Computed values

formula  symmetry  system  measured  method  remark  result
CHfN2W2  No. 139  -  -  PBE  -  density of states within about 0.2 eV of the Fermi energy 0.460 states/eV per atom
FeMnPd6  No. 225  -  -  PBEsol  -  density of states within about 0.2 eV of the Fermi energy 0.827 states/eV per atom; maximum atom-resolved spin moment 3.817 μ_B
MoSe2TaTe2  No. 156  -  -  PBE+D3(BJ)  -  density of states within about 0.2 eV of the Fermi energy 0.540 states/eV per atom; intraband plasma frequency ωp (isotropic average) 1.585 eV; basal-plane Drude plasma energy ħω_p 1.932 eV; ωp ∥ c 0.275 eV; (ρλ)_avg over directions 33.20 10⁻¹⁶ Ω m²; in-plane ρ0 × λ (⊥ c) 22.57 10⁻¹⁶ Ω m²
GePdPtSi  No. 6  +2.4% uniaxial strain along [100]  -  r2SCAN  -  density of states within about 0.2 eV of the Fermi energy 0.265 states/eV per atom; E(ε) − E(0) 3.978 meV atom⁻¹; uniaxial stress (tension positive) 3.479 GPa
RhTi  No. 221  on the lattice of FeRh  -  PBE  -  density of states within about 0.2 eV of the Fermi energy 1.318 states/eV per atom; Fermi velocity averaged over the Fermi surface 3.736 10⁵ m/s; elastic stiffness constant C11 221.1 GPa; elastic stiffness constant C12 316.1 GPa; elastic stiffness constant C44 87.20 GPa
ReS2Se2V  No. 156  on the lattice of TaReS2Se2  -  PBE+D3(BJ)  doubtful: the cells may be in different spin or electronic states, so their differences needn't come from the stated change  density of states within about 0.2 eV of the Fermi energy 0.722 states/eV per atom
N3Sc2Y  No. 164  on the lattice of Sc2InN3  -  LDA  -  density of states within about 0.2 eV of the Fermi energy 0.040 states/eV per atom
FeMnSSe  -  isolated sheet, +1.2% uniaxial strain in its plane, at right angles to a shortest lattice vector  -  PBEsol  doubtful  density of states within about 0.2 eV of the Fermi energy 0.516 states/eV per atom; spin polarization near EF -11.79 %; maximum atom-resolved spin moment 2.431 μ_B; E(ε) − E(0) 0.208 meV atom⁻¹; uniaxial stress (tension positive) 0.234 N/m
Co2FeTl  No. 225  -  -  LDA  doubtful  density of states within about 0.2 eV of the Fermi energy 0.457 states/eV per atom; spin polarization near EF -4.15 %
ordered InSb0.8As0.2  No. 160  +1.5% uniaxial strain along [0001]  -  LDA  -  density of states within about 0.2 eV of the Fermi energy 0.036 states/eV per atom
BrSi2Y3  No. 164  on the lattice of Y3Si2I  -  PBEsol  -  density of states within about 0.2 eV of the Fermi energy 0.329 states/eV per atom
InMg2O2P  No. 139  -  -  LDA  -  density of states within about 0.2 eV of the Fermi energy 0.127 states/eV per atom
ordered TiS0.5Se1.5  -  isolated sheet, +1.5% uniaxial strain in its plane, at right angles to a shortest lattice vector, other dimensions held  -  r2SCAN  doubtful  density of states within about 0.2 eV of the Fermi energy 0.181 states/eV per atom
Mo3N4Nb  No. 187  -  -  r2SCAN  -  density of states within about 0.2 eV of the Fermi energy 0.331 states/eV per atom
Co3Fe2Ni5  No. 123  -  -  PBE  -  density of states within about 0.2 eV of the Fermi energy 1.343 states/eV per atom; spin polarization near EF -78.81 %; maximum atom-resolved spin moment 2.834 μ_B
MgAl2CGe  P3m1  at 4.5 GPa  -  SCAN  -  density of states within about 0.2 eV of the Fermi energy 0.134 states/eV per atom
Bi2Pd3S2  No. 166  +3.6% shear strain between [0001] and [1-100]  -  PBEsol  -  density of states within about 0.2 eV of the Fermi energy 0.451 states/eV per atom; E(ε) − E(0) 2.840 meV atom⁻¹; shear component of the stress tensor 1.245 GPa
Si2CGe  P-4m2  -  -  LDA  -  density of states within about 0.2 eV of the Fermi energy 0.202 states/eV per atom
Ge3Pb  No. 156  on the lattice of SnGe3  -  LDA  -  density of states within about 0.2 eV of the Fermi energy 0.118 states/eV per atom
AlZn  No. 227  -  -  rSCAN  doubtful  density of states within about 0.2 eV of the Fermi energy 0.343 states/eV per atom
BCoPd  No. 46  on the lattice of CoNiB  -  AM05  -  density of states within about 0.2 eV of the Fermi energy 0.750 states/eV per atom
ReS2Se2Ti  No. 156  -  -  r2SCAN+rVV10  -  density of states within about 0.2 eV of the Fermi energy 0.749 states/eV per atom
body-centered cubic Mo  -  -  shear modulus = 122 GPa (bcc), Young's modulus = 330 GPa (annealed), C11 = 466.1 GPa (bcc, single crystal, 300 K), C12 = 179 GPa (single crystal)  r2SCAN  -  density of states within about 0.2 eV of the Fermi energy 0.567 states/eV per atom; Fermi velocity averaged over the Fermi surface 8.303 10⁵ m/s; modulus of rigidity (Hill average) 127.8 GPa; Hill-averaged Young's modulus 331.8 GPa; elastic stiffness constant C11 494.2 GPa; elastic stiffness constant C12 162.5 GPa
C3Ge2  No. 160  at 8 GPa  -  rVV10  -  density of states within about 0.2 eV of the Fermi energy 0.157 states/eV per atom
HfZrC2  R-3m  +1% biaxial strain in the (0001) plane  -  PBEsol  -  density of states within about 0.2 eV of the Fermi energy 0.149 states/eV per atom; E(ε) − E(0) 4.005 meV atom⁻¹; average in-plane normal stress (+ tensile, − compressive) 4.997 GPa
BiSe3  P4/mmm  on the lattice of AuSe3  -  LDA  -  density of states within about 0.2 eV of the Fermi energy 0.475 states/eV per atom
Ge2Ni2Sr  No. 139  -  -  PBEsol  -  density of states within about 0.2 eV of the Fermi energy 0.633 states/eV per atom; intraband plasma frequency ωp (isotropic average) 5.187 eV; basal-plane Drude plasma energy ħω_p 5.298 eV; ωp ∥ c 4.956 eV; (ρλ)_avg over directions 9.943 10⁻¹⁶ Ω m²; in-plane ρ0 × λ (⊥ c) 9.084 10⁻¹⁶ Ω m²
Ba2ZrOsO6  Fm-3m  at 1.5 GPa  -  LAK  -  density of states within about 0.2 eV of the Fermi energy 0.202 states/eV per atom; spin polarization near EF -100 %; maximum atom-resolved spin moment 1.609 μ_B
GePbSe2Te  -  isolated sheet, on the lattice of PbSnSe2Te  -  rVV10  doubtful: the average over energy may be far from the value at the Fermi level itself, and can even change the other way  density of states within about 0.2 eV of the Fermi energy 0.686 states/eV per atom
Au2Ga2SSe3  No. 156  -  -  PBE+D3(BJ)  -  density of states within about 0.2 eV of the Fermi energy 0.316 states/eV per atom
CrCuTe2  No. 115  -1% uniaxial strain along [100]  -  PBEsol  -  density of states within about 0.2 eV of the Fermi energy 0.489 states/eV per atom; spin polarization near EF 99.19 %; maximum atom-resolved spin moment 3.148 μ_B; E(ε) − E(0) 0.295 meV atom⁻¹; uniaxial stress (tension positive) -0.322 GPa
CGe3PbSi3  No. 25  -  -  PW91  -  density of states within about 0.2 eV of the Fermi energy 0.020 states/eV per atom